formula  space group  method  result
Sn3Au4CuSr2  P-4m2  r2SCAN meta-GGA  Sr 4d partial density of states at the Fermi level per eV per Sr atom 0.37; Cu 3d partial density of states at the Fermi level per eV per Cu atom 0.079; Au 5d partial density of states at the Fermi level per eV per Au atom 0.091; Sn 5s partial density of states at the Fermi level per eV per Sn atom 0.040; Sn 5p partial density of states at the Fermi level per eV per Sn atom 0.48
GaPt2CeSi  P4/nmm  r2SCAN meta-GGA  Fermi-level density of states 0.61 per eV per atom
CsAsF4  P21  r2SCAN meta-GGA  Vzz at the Cs nucleus -1.85 ×10²¹ V/m²; EFG asymmetry parameter η at the Cs site 0.59; absolute value of eQV_zz/h at the cesium nucleus 0.153 MHz; highest pure quadrupole resonance frequency of cesium 0.032 MHz; Vzz at the As nucleus -23.5 ×10²¹ V/m²; EFG asymmetry parameter η at the As site 0.22
In2MgCa  Pnma  r2SCAN meta-GGA  In 5s orbital occupancy per atom 1.3; In 5s-band center vs. EF (occupied states) -5.83 eV; In 5p orbital occupancy per atom 2.8; In 5p-band center vs. EF (occupied states) -2.57 eV
BaGeS3  C2/m  r²SCAN+rVV10  ΔEf -1.3 eV/atom
LuRh3C  Pm-3m  r2SCAN meta-GGA  ωp 1.59 eV; √⟨v_F²⟩ 4.30 ×10⁵ m/s; ρλ 104 ×10⁻¹⁶ Ω m²
In4AuSr  Cmcm  r2SCAN meta-GGA  ⟨q_Bader⟩(Sr) 1.36 e; ⟨q_Bader⟩(Au) -1.23 e; ⟨q_Bader⟩(In) -0.03 e
HfCoTlS3  P21/m  r²SCAN shifted to the HSE06 gap  calculated E_onset − Eg 0.08 eV; photon energy hν at the 10 per micron onset of direct absorption 1.95 eV; direct absorption coefficient at 589 nm 6.5 per μm; ideal solar cell efficiency η (thickness L = 0.5 μm, direct absorption) 30.3 %
In3RuY4  P4/mmm  r2SCAN meta-GGA  mean atomic volume 25 Å³/atom
Sr2Pd3CuAs4  P-4m2  r2SCAN meta-GGA  average Bader volume of Sr 18.2 Å^3; average Bader volume of Pd 20.0 Å^3; average Bader volume of Cu 15.1 Å^3; average Bader volume of As 21.5 Å^3
KLiPbF6  P-31c  r2SCAN meta-GGA  absolute value of eQV_zz/h at the lithium nucleus 0.044 MHz; highest pure quadrupole resonance frequency of lithium 0.022 MHz; Vzz at the Pb nucleus 6.82 ×10²¹ V/m²; EFG asymmetry parameter η at the Pb site 0.00; Vzz at the F nucleus 12.7 ×10²¹ V/m²; EFG asymmetry parameter η at the F site 0.14
AlPt5Hf  P4/mmm  r2SCAN meta-GGA  bulk modulus K 216 GPa